First-principles data

GGA-PBEsol gives PbHf in #63 a bulk modulus B of 98 GPa. r²SCAN predicts that carbon in #227 has a bulk modulus B of 450 GPa. Measurements on C (Fd-3m) find a bulk modulus of 443 GPa (diamond, 298 K). r²SCAN gives Ni₃Fe₈Mn in #47 a bulk modulus B of 178 GPa. PET-MAD-S 1.6 (machine-learned potential) predicts that Mo₂Y₂C₃ in #12 has a bulk modulus B of 117 GPa. EAM (force field) predicts that Ni₂PtCo₅ in #139 has a bulk modulus B of 183 GPa. PET-OMat-S (machine-learned potential) predicts that Cr2HgN in Pmmn has a bulk modulus B of 112 GPa. PET-MAD-S 1.6+D3(BJ) (machine-learned potential) predicts that ZrSPo in #62 has a bulk modulus B of 28 GPa. PET-MAD-S 1.6 (machine-learned potential) gives Hg₄SnSeTe₄ in #139 a bulk modulus B of 47 GPa. MACE-MPA-0+D3(BJ) (machine-learned potential) gives CuSiAsS in R3m a bulk modulus B of 86 GPa. GGA-PBEsol predicts that RhRbCsCl₄Br₂ in #119 has a bulk modulus B of 13 GPa. PET-OMat-S (machine-learned potential) predicts that InLu₃N₂ in #194 has a bulk modulus B of 107 GPa. r²SCAN predicts that PtCoAs in #216 (remark: doubtful: the cells may be in different spin or electronic states, so their differences needn't come from the stated change) has a bulk modulus B of 140 GPa. PET-OMat-S (machine-learned potential) predicts that Ni₅Si in #189 has a bulk modulus B of 210 GPa. rVV10 predicts that C6H8B2Se4 in P-1 has a bulk modulus B of 12 GPa. MACE-MPA-0 (machine-learned potential) predicts that Sn₂Eu₃Se₂Te₃ in #12 has a bulk modulus B of 38 GPa. r²SCAN gives AlCoRuZr in #216 (in the ZrRuCoGa lattice) a bulk modulus B of 195 GPa.